Calculated properties

| crystal | symmetry | functional | mean plasma frequency [eV] |
|---|---|---|---|
| InSn3 | Pm-3m, no. 221 | r²SCAN+rVV10, from the Fermi surface | 9.94 |
| TiNbS4 | C2/m, no. 12 | r²SCAN, from the Fermi surface | 3.49 |
| SnSb4As3 | Pm, no. 6 | r²SCAN, from the Fermi surface | 3.43 |
| LiIrSn4 | I4/mcm, no. 140 | r²SCAN+rVV10, from the Fermi surface | 2.58 |
| InTe3 | Im-3m | r²SCAN+rVV10, from the Fermi surface | 7.36 |
| MgAg4Zn3 | Im-3m | r²SCAN, from the Fermi surface | 8.74 |
| Ti3In | I4/mmm, no. 139 | r²SCAN, from the Fermi surface | 2.20 |
| Cu2In3Sn | P-4m2 | r²SCAN, from the Fermi surface | 7.14 |